Simulation summary

- LaAuSn [No. 216]: DFT (r2SCAN) electron DOS effective mass 1.7 m_e, effective conduction band density of states (300 K) 5.7e+19 cm⁻³, CB1–CB2 separation 1.01 eV, effective hole mass 0.41 m_e, hole density-of-states effective mass 1.0 m_e, N_v at 300 K 2.7e+19 cm⁻³
- BaZn2V2O8 [P-3]: DFT (r2SCAN) electron DOS effective mass 14 m_e, effective conduction band density of states (300 K) 1.3e+21 cm⁻³, CB1–CB2 separation 0.00 eV, effective hole mass 6.8 m_e, hole density-of-states effective mass 13 m_e, N_v at 300 K 1.2e+21 cm⁻³
- C14H20O2 [P21/c]: r2SCAN+rVV10 electron DOS effective mass 7.9 m_e, effective conduction band density of states (300 K) 5.6e+20 cm⁻³, CB1–CB2 separation 0.00 eV, effective hole mass 2.7 m_e, hole density-of-states effective mass 8.6 m_e, N_v at 300 K 6.3e+20 cm⁻³
- C4H6S3 [P21/c]: r2SCAN+rVV10 electron DOS effective mass 6.1 m_e, effective conduction band density of states (300 K) 3.8e+20 cm⁻³, CB1–CB2 separation 0.00 eV, effective hole mass 7.9 m_e, hole density-of-states effective mass 11 m_e, N_v at 300 K 9.5e+20 cm⁻³
- C12OBr10 [No. 2]: r2SCAN+rVV10 electron DOS effective mass 0.80 m_e, effective conduction band density of states (300 K) 1.8e+19 cm⁻³, CB1–CB2 separation 0.25 eV, effective hole mass 5.6 m_e, hole density-of-states effective mass 4.9 m_e, N_v at 300 K 2.7e+20 cm⁻³
- Cu5PSe4Cl2 [No. 38]: DFT (r2SCAN) electron DOS effective mass 0.24 m_e, effective conduction band density of states (300 K) 2.9e+18 cm⁻³, CB1–CB2 separation 0.99 eV, effective hole mass 1.5 m_e, hole density-of-states effective mass 4.1 m_e, N_v at 300 K 2.1e+20 cm⁻³
- HfP2S6 [No. 84]: DFT (r2SCAN) electron DOS effective mass 0.85 m_e, effective conduction band density of states (300 K) 2e+19 cm⁻³, CB1–CB2 separation 0.56 eV, effective hole mass 0.93 m_e, hole density-of-states effective mass 3.2 m_e, N_v at 300 K 1.4e+20 cm⁻³
- BaGa2Se4 [Cccm]: r2SCAN+rVV10 electron DOS effective mass 0.37 m_e, effective conduction band density of states (300 K) 5.7e+18 cm⁻³, CB1–CB2 separation 1.02 eV, effective hole mass 1.0 m_e, hole density-of-states effective mass 2.4 m_e, N_v at 300 K 9.5e+19 cm⁻³
- Li2SrPH [No. 63]: DFT (r2SCAN) electron DOS effective mass 1.5 m_e, effective conduction band density of states (300 K) 4.5e+19 cm⁻³, CB1–CB2 separation 0.65 eV, effective hole mass 0.60 m_e, hole density-of-states effective mass 0.83 m_e, N_v at 300 K 1.9e+19 cm⁻³
- K4(H2P2O7)2·H2O [No. 15]: DFT (r2SCAN) electron DOS effective mass 0.54 m_e, effective conduction band density of states (300 K) 9.9e+18 cm⁻³, CB1–CB2 separation 0.91 eV, effective hole mass 12 m_e, hole density-of-states effective mass 10 m_e, N_v at 300 K 8.4e+20 cm⁻³
- K2LiUSe4 [P2/m]: r2SCAN+rVV10 electron DOS effective mass 7.8 m_e, effective conduction band density of states (300 K) 5.5e+20 cm⁻³, energy of the next same-spin conduction band above the lowest conduction band 0.00 eV, effective hole mass 3.6 m_e, hole density-of-states effective mass 5.8 m_e, N_v at 300 K 3.5e+20 cm⁻³
- ZnSc2S4 [No. 62]: DFT (r2SCAN) electron DOS effective mass 2.7 m_e, effective conduction band density of states (300 K) 1.1e+20 cm⁻³, CB1–CB2 separation 0.00 eV, effective hole mass 0.64 m_e, hole density-of-states effective mass 0.77 m_e, N_v at 300 K 1.7e+19 cm⁻³
- Ir(SO4)2 [No. 12]: r2SCAN+rVV10 electron DOS effective mass 7.2 m_e, effective conduction band density of states (300 K) 4.8e+20 cm⁻³, energy of the next same-spin conduction band above the lowest conduction band 2.46 eV, effective hole mass 2.8 m_e, hole density-of-states effective mass 3.5 m_e, N_v at 300 K 1.6e+20 cm⁻³
- Li2YBiS4 [No. 10]: DFT (r2SCAN) electron DOS effective mass 1.5 m_e, effective conduction band density of states (300 K) 4.4e+19 cm⁻³, CB1–CB2 separation 0.06 eV, effective hole mass 0.45 m_e, hole density-of-states effective mass 0.57 m_e, N_v at 300 K 1.1e+19 cm⁻³
- CaRhF6 [R-3]: DFT (r2SCAN) electron DOS effective mass 4.0 m_e, effective conduction band density of states (300 K) 2e+20 cm⁻³, energy of the next same-spin conduction band above the lowest conduction band 2.54 eV, separation between the spin-up and spin-down conduction band minima 2.34 eV, effective hole mass 12 m_e, hole density-of-states effective mass 16 m_e
- Tl4InI5 [No. 87]: r2SCAN+rVV10 electron DOS effective mass 0.76 m_e, effective conduction band density of states (300 K) 1.6e+19 cm⁻³, CB1–CB2 separation 0.56 eV, effective hole mass 0.54 m_e, hole density-of-states effective mass 1.3 m_e, N_v at 300 K 3.9e+19 cm⁻³